Computed values

[DFT-r2SCAN] AcSc(PO₄)₂ (No. 164): formation energy = -3.21 eV atom⁻¹
[DFT-r2SCAN] BaNiCuP₂ (No. 119): formation energy = -0.74 eV atom⁻¹
[DFT-r2SCAN] Pt₇In (No. 225): formation energy = -0.21 eV atom⁻¹
[DFT-r2SCAN] ScCo2Zn (Cmcm): formation energy = -0.13 eV atom⁻¹
[DFT-r2SCAN] LiZr2N3 (Immm): formation energy = -1.70 eV atom⁻¹
[r2SCAN+U] V₄O₇F₅ (No. 1): formation energy = -2.56 eV atom⁻¹
[DFT-r2SCAN] Ba5Sr4Mg2 (Pbam): formation energy = -0.01 eV atom⁻¹
[r2SCAN+rVV10] Tl3La3NpS8 (R-3m): formation energy = -1.74 eV atom⁻¹